Q: What does transition-state theory on rev-vdW-DF2//r²SCAN+rVV10 give for H2 adsorbed on TiN(111), with a full layer of O in the places of the next N, and H on one O in three, carrying the product of O-H* + Ru(EtCp)(NC4H4) → O-Ru(EtCp)* + pyrrole (0.93 nm² of surface per supercell) (remark: not checked against measurements; the precursor's own reaction is doubtful)?
A: The Arrhenius desorption activation energy of the intact molecule at 250 °C is 0.02 eV, the log10 of the first-order rate constant for molecular desorption in s⁻¹ at 150 °C is 12.8, the log10 of the first-order rate constant for molecular desorption in s⁻¹ at 250 °C is 12.9, the log10 of the first-order rate constant for molecular desorption in s⁻¹ at 350 °C is 12.9 and the log10 of the first-order rate constant for molecular desorption in s⁻¹ at 450 °C is 12.9.

Task: estimate the transition-state theory on ωB97M-V//r²SCAN+rVV10 result for the reaction Ru(tmm)(CO)3 → Ru(tmm)(CO)2* + CO (Ru(tmm)(CO)3 = tricarbonyl(trimethylenemethane)ruthenium) on bare amorphous HfO2 substrate (1.19 nm² supercell, gas pressure 10 Pa) (remark: r2SCAN+rVV10 missed its lab check on sticking probabilities; one patch of a glass that a learned potential made; the adsorbed molecule has a nearly broken bond).
Answer: Arrhenius activation energy for reaction from the adsorbed state (250 °C) 1.32 eV and log k (base 10, k in s⁻¹) for the surface reaction from the adsorbed state at 250 °C 1.0

Q: What does r²SCAN+rVV10 give for the reaction N-H* + RuCp2 → N-Ru(C5H5)* + CpH (RuCp2 = bis(cyclopentadienyl)ruthenium) on low-cristobalite SiO2(101) carrying 4.9 surface-bound NH2 species per nm² (1.63 nm² of surface per supercell) (remark: the slab has a lower form; the surface is metastable, as it has a lower form)?
A: The interatomic distance across the newly formed Ru–N bond in the relaxed product is 1.98 Å.